{"formula": "β-Ga2O3", "sg": "C2/m", "xc": "r2SCAN", "p-type doping limit relative to the valence band maximum [eV]": 1.01, "n-type doping limit below the conduction band minimum [eV]": -0.96}
{"formula": "rutile GeO2", "sg": "P42/mnm, no. 136", "xc": "r2SCAN", "p-type doping limit relative to the valence band maximum [eV]": 0.46, "n-type doping limit below the conduction band minimum [eV]": -1.21}